Calculated properties

With r2SCAN+rVV10, we obtain for Cs4Tc6S13 in C2/c an energy offset between the first and second valence bands of 0.05 eV.
With r2SCAN shifted to the HSE06 gap, we obtain for K₃MnRh₃S₈ in R3̄m a computed optical absorption onset relative to E_g of 0.16 eV, a direct absorption onset at α = 10 μm⁻¹ of 1.77 eV, an α_direct at λ = 589 nm of 11 per μm and a theoretical maximum power conversion efficiency of a 0.5 μm thick solar cell from direct absorption of 28.9 %.
Calculations on SrCoF₆ in C2/m with r2SCAN+U shifted to the HSE06 gap yield a n_∞ of 1.72, an electronic part of the relative permittivity (ε_el) of 2.97, a refractive index at 589 nm of 1.77, a long-wavelength birefringence of 0.069, a Δn(589 nm) of 0.077 and an Abbe number (ν_d) of 22.
Calculations on RbKUCl₆ in P3̄1c with r2SCAN+U yield a depth of the opposite-spin VBM below the overall VBM of 1.53 eV and an energy separation between the spin-up and spin-down conduction band minima of 0.90 eV.